r2SCAN meta-GGA predicts that Co3Ir4V (space group I4/mmm) (remark: doubtful) has a magnetic moment of 0.5 μB per atom. PBEsol+D3(BJ) gives ordered Cs0.75Na0.25Se (space group Immm) (remark: doubtful: the gap is so narrow that the bands may be inverted) a hole mass (harmonic mean over directions) of 0.915 m_e.